{"formula": "β-Ga2O3", "sg": "C2/m", "case": "Ca on Ga's site next to In on Ga's site, charge -1, on the Ga site with 6 O at 1.94 to 2.07 Å, atom: In with 6 O at 2.08 to 2.22 Å, part of the defect", "xc": "PBEsol ΔSCF on r2SCAN geometries", "remark": "such values missed their lab check, which had only other elements", "In 3d XPS chemical shift vs. In on the Ga site (q = 0) [eV]": -0.40}
{"formula": "aqueous conversion of [Hf(C2H4NO2)(OH)2(H2O)3]⁺ (pentagonal bipyramidal, singlet, ligand bound by 1 amine N and 1 carboxyl O) to [Hf(C2H4NO2)(OH)2(H2O)4]⁺ (dodecahedral, singlet, ligand bound by 1 amine N and 1 carboxyl O)", "case": "balanced by liquid water; ligand, in any protonation state: glycinate", "xc": "ωB97M-V/SMD//B3LYP-D4 with 12 explicit outer waters and a learned potential's vibrations", "remark": "not checked against measurements; unsure by about 10 kJ/mol", "standard Gibbs free energy change at 25 °C [kJ mol⁻¹]": 19.0}
{"formula": "InGaZnO4", "sg": "P2/m", "case": "Li on Zn's site next to interstitial F, Ga and Zn ordered in rows, charge -1, spin 1/2, about C1 symmetry, nucleus: O with 2 Ga at 1.82 to 2.14 Å and 1 Zn at 2.12 Å, with the most spin", "xc": "HSE", "¹⁷O A_iso [MHz]": -41.9, "¹⁷O anisotropic hfi parameter (A∥ − a)/2 [MHz]": -112, "oxygen-17 quadrupole coupling constant (QCC) [MHz]": -10.9, "EFG asymmetry parameter η": 0.41, "Voronoi spin population of the atom [electrons]": 0.702, "PAW-sphere s spin population of the atom [electrons]": 0.010}
{"formula": "oxygen vacancy (V_O) in amorphous indium titanium oxide with In:Ti = 5:1", "case": "EF = E_CBM, μ = ½E(O2)", "xc": "DD-PBE0", "remark": "a learned potential made the glass; not checked against measurements; single trapped electrons weren't searched, and may be lower in hybrids; some of its traps are shallow in r2SCAN, and may ionise in a larger cell", "std. dev. of formation energy over sites, q = 0 [eV]": 0.63}